First-principles data

* 2nd TS of Al-N scission in AlN wet etching (etchant HBr, water solvent, cluster model Al(OH)$_2$(H$_2$O)-NH$_2$), 3 further explicit waters, etchant at 1 mol/L, its parts already together, a path on which the metal first binds the new group; at this point: Al-N breaks: ωB97M-V/SMD//B3LYP-D4 Al-N Wiberg bond order (bond to the leaving group) 0.11, intrinsic atomic orbital charge on the central Al 1.33 e, intrinsic atomic orbital charge on the leaving N -0.84 e
* second saddle point on the path by which HF and H$_3$O⁺ together cleave the Al–N bond of the AlN model compound Al(OH)F(H$_2$O)-NHAl(OH)$_2$(H$_2$O) in water, 3 further explicit waters, etchant at 1 mol/L, its parts already together, a path on which the metal first binds the new group; at this point: Al-N breaks: ωB97M-V/SMD//B3LYP-D4 Al-N Wiberg bond order (bond to the leaving group) 0.11, intrinsic atomic orbital charge on the central Al 1.58 e, intrinsic atomic orbital charge on the leaving N -1.05 e